Computed values

crystal & symmetry & case & theory & remark & result \\
\hline
Zr$_2$SnS$_2$Se$_4$ & P3m1, no. 156 & -1.2% strain applied along the [11$\bar{2}$0] axis & r²SCAN+D3(BJ) & - & energy relative to the unstrained cell 1.309 meV/atom; uniaxial stress, positive in tension -1.434 GPa \\
beryllium telluride & P4$_2$/mnm, no. 136 & +1% strain applied along the [110] axis & GFN1-xTB (tight binding) & - & energy relative to the unstrained cell 0.791 meV/atom; uniaxial stress, positive in tension 1.116 GPa \\
thallium hexafluoroantimonate & R$\bar{3}$m, no. 166 & [1$\bar{1}$00]–[11$\bar{2}$0] shear strain: +4.5% & PET-OMat-S (machine-learned potential) & - & energy relative to the unstrained cell -0.547 meV/atom; shear stress 0.195 GPa \\
Cu$_2$CdSiSSe$_3$ & Cm, no. 8 & -1.6% strain applied along the [100] axis & r²SCAN+rVV10 & - & energy relative to the unstrained cell 1.279 meV/atom; uniaxial stress, positive in tension -1.206 GPa \\
GaAlBiSb & Cc, no. 9 & [001]–[010] shear strain: +4.5% & SOGGA & - & energy relative to the unstrained cell 5.191 meV/atom; shear stress 1.250 GPa \\
MgGeP2 & I-42d & +0.75% shear strain between [100] and [001] & MACE-MPA-0 (machine-learned potential) & - & energy relative to the unstrained cell 0.146 meV/atom; shear stress 0.281 GPa \\
coesite (silica) & C2/c, no. 15 & -1.2% (100) biaxial strain & non-SCC DFTB (tight binding) & - & energy relative to the unstrained cell 1.747 meV/atom; mean in-plane stress, positive in tension -2.087 GPa \\
InAl$_3$N$_4$ & Amm2, no. 38 & +3% (001) biaxial strain & PET-OMAD-S (machine-learned potential) & - & energy relative to the unstrained cell 13.41 meV/atom; mean in-plane stress, positive in tension 6.026 GPa \\
magnesium metavanadate & C2/m, no. 12 & -1.2% strain applied along the [100] axis & r2SCAN meta-GGA & doubtful: a label or description may not fit the structure that was computed & energy relative to the unstrained cell 0.096 meV/atom; uniaxial stress, positive in tension -0.264 GPa \\
Al4NAs3 & Amm2 & +1.5% biaxial strain in the (001) plane, other dimensions held & DFT (PBEsol) & - & energy relative to the unstrained cell 4.686 meV/atom; mean in-plane stress, positive in tension 2.539 GPa \\
MgIn$_2$SeS$_3$ & P1, no. 1 & uniaxial [100] strain of +3.6%, laterally clamped & r2SCAN meta-GGA & - & energy relative to the unstrained cell 4.309 meV/atom; uniaxial stress, positive in tension 1.434 GPa \\
Cs$_2$SnBrCl$_3$I$_2$ & Fmm2, no. 42 & +3% (100) biaxial strain & r2SCAN meta-GGA & - & energy relative to the unstrained cell 2.746 meV/atom; mean in-plane stress, positive in tension 0.376 GPa \\
hcp Au & P63/mmc & +0.5% uniaxial strain along [11-20] & OFR2 & doubtful: the k-mesh, or the interpolation on it, may be too coarse & energy relative to the unstrained cell 0.187 meV/atom; uniaxial stress, positive in tension 0.691 GPa \\
CsKCd$_2$SPo$_2$ & Cm, no. 8 & +2.4% (001) biaxial strain & rev-vdW-DF2 & - & energy relative to the unstrained cell 3.722 meV/atom; mean in-plane stress, positive in tension 0.642 GPa \\
Ga$_2$SiTe & I$\bar{4}$2d, no. 122 & -2% strain applied along the [001] axis & DFT (PBEsol) & - & energy relative to the unstrained cell 1.991 meV/atom; uniaxial stress, positive in tension -1.225 GPa \\
CuGaSeTe & I2$_1$2$_1$2$_1$, no. 24 & +1.6% (100) biaxial strain & vdW-DF3-opt2 & - & energy relative to the unstrained cell 2.157 meV/atom; mean in-plane stress, positive in tension 1.068 GPa \\
B$_2$PAs & P$\bar{4}$m2, no. 115 & -2.4% strain applied along the [100] axis & r2SCAN meta-GGA & - & energy relative to the unstrained cell 8.750 meV/atom; uniaxial stress, positive in tension -9.309 GPa \\
CdI2-type GeI2 & P-3m1 & +0.75% biaxial strain in the (0001) plane & rVV10 & - & energy relative to the unstrained cell 0.554 meV/atom; mean in-plane stress, positive in tension 0.321 GPa \\
NaTaOCl$_4$ & C2, no. 5 & -2.4% (100) biaxial strain & rVV10 & - & energy relative to the unstrained cell 12.78 meV/atom; mean in-plane stress, positive in tension -4.141 GPa \\
ε-iron monosilicide & - & +1% (001) biaxial strain & r2SCAN meta-GGA & - & energy relative to the unstrained cell 3.124 meV/atom; mean in-plane stress, positive in tension 4.732 GPa \\
NiAs-type magnesium selenide & - & +2% (0001) biaxial strain & vdW-DF-C09 & - & energy relative to the unstrained cell 7.142 meV/atom; mean in-plane stress, positive in tension 2.712 GPa \\
CsCl-type PdCu & - & -1.5% (111) biaxial strain & MEAM (force field) & - & energy relative to the unstrained cell 5.353 meV/atom; mean in-plane stress, positive in tension -4.509 GPa \\
LaCoNiAs$_2$ & I$\bar{4}$m2, no. 119 & uniaxial [001] strain of -3%, laterally clamped & HSE06 hybrid DFT & doubtful & energy relative to the unstrained cell 6.051 meV/atom; uniaxial stress, positive in tension -3.389 GPa \\
Na$_2$CsNbO$_4$ & I$\bar{4}$2m, no. 121 & -3% (001) biaxial strain & r²SCAN+D3(BJ) & - & energy relative to the unstrained cell 10.11 meV/atom; mean in-plane stress, positive in tension -3.089 GPa \\